DFT results

| formula | system | theory | remark | result |
|---|---|---|---|---|
| HfO₂ glass | interstitial silver | HSE06 | this method missed its lab check; a learned potential made the glass; often inside a band | standard deviation of the site distribution of vertical levels for the +1 to +2 transition, referenced to the valence band top 0.09 eV |
| glassy cobalt-iron-phosphorus (48 at.% Co, 30 at.% Fe and 22 at.% P) | - | r²SCAN | a learned potential made the glass | phonon heat capacity C_v(100 K) in the harmonic approximation 0.239 J/(g K); phonon heat capacity C_v(150 K) in the harmonic approximation 0.333 J/(g K); phonon heat capacity C_v(200 K) in the harmonic approximation 0.385 J/(g K); phonon heat capacity C_v(250 K) in the harmonic approximation 0.414 J/(g K); phonon heat capacity C_v(300 K) in the harmonic approximation 0.433 J/(g K); phonon heat capacity C_v(400 K) in the harmonic approximation 0.453 J/(g K) |
| LaAlO₃ glass | interstitial hydrogen, mean over sites | HSE06 | this method failed its lab check; a learned potential made the glass | (+1/0) CTL above the VBM 4.75 eV; (+1/0) CTL below the CBM 0.51 eV; (0/−1) CTL above the VBM 2.38 eV; (0/−1) CTL below the CBM 2.89 eV; (+1/−1) CTL above the VBM 3.57 eV; (+1/−1) CTL below the CBM 1.70 eV |
| Si₂₈.₈Zr₃.₆B₃.₂O₅₄.₁N₁₀.₃ glass | - | r2SCAN+rVV10 | a learned potential made the glass | ε_∞ 2.55; zero-frequency dielectric constant 5.15 |
| La₂₅.₃Sr₁₈.₃O₅₆.₃ glass | - | r2SCAN+rVV10 | a learned potential made the glass; this method failed its lab check; its conductivities tend to be low | AF thermal conductivity at 300 K 0.700 W/m-K; thermal diffusivity κ/(ρc) at 300 K 0.357 mm²/s |
| germanium-antimony-tellurium-selenium glass (25 at.% Ge, 45 at.% Sb, 16 at.% Te and 14 at.% Se) | - | r2SCAN+rVV10 | a learned potential made the glass | density 5.66 g/cm³ |
| Zr₁₇.₂Ta₈.₆Ti₆.₁O₆₈.₁ glass | - | r2SCAN+rVV10 | a learned potential made the glass; this method failed its lab check; its conductivities tend to be low | AF thermal conductivity at 300 K 0.910 W/m-K; thermal diffusivity κ/(ρc) at 300 K 0.370 mm²/s |
| amorphous HfAl2O5 | Zn on Al's site | HSE06 | this method failed its lab check; a learned potential made the glass | CTL standard deviation across sites, (0/-1), relative to E_VBM 0.14 eV |
| amorphous Ge37Si8Se55 | - | r2SCAN+D3 | a learned potential made the glass | energy of formation (E_form) -0.194 eV per atom |
| In₂₂Zn₁₆Ga₅.₂O₅₆.₈ glass | - | r2SCAN with HSE06's shift | a learned potential made the glass | refractive index at 633 nm 2.125 |
| Al₂₈.₆Te₉.₅O₆₁.₉ glass | - | r2SCAN+rVV10 | a learned potential made the glass; this method failed its lab check; its conductivities tend to be low | Allen–Feldman thermal conductivity κ_AF at T = 100 K 0.399 W/m-K; Allen–Feldman thermal conductivity κ_AF at T = 150 K 0.603 W/m-K; Allen–Feldman thermal conductivity κ_AF at T = 200 K 0.759 W/m-K; Allen–Feldman thermal conductivity κ_AF at T = 250 K 0.875 W/m-K; Allen–Feldman thermal conductivity κ_AF at T = 400 K 1.07 W/m-K; Allen–Feldman thermal conductivity κ_AF at T = 500 K 1.13 W/m-K |
| Si₂₈.₅Al₃.₇Ti₁.₇O₆₆ glass | - | a learned potential | - | density 2.259 g/cm³; atomic number density ρ_0 66.692 atoms/nm³; mean cation co-ordination number 4.026 |